Calculated properties

crystal, symmetry, case, theory, Sb–O distance to the 3 nearest O neighbors [angstrom], Sb–O stretching force constant for the 3 nearest O neighbors [eV/Å²], Sb–O distance (4th nearest O atom) [angstrom], Sb–O stretching force constant for the 4th nearest O atom [eV/Å²], Sb–O distance (5th nearest O atom) [angstrom], Sb–O stretching force constant for the 5th nearest O atom [eV/Å²]
indium gallium zinc oxide, "R3m, no. 160", "Sb(Zn), ordered configuration, +2 charge state, spin moment 1 μB", r2SCAN meta-GGA, 2.01, 12.8, 2.02, 9.6, 2.29, -0.5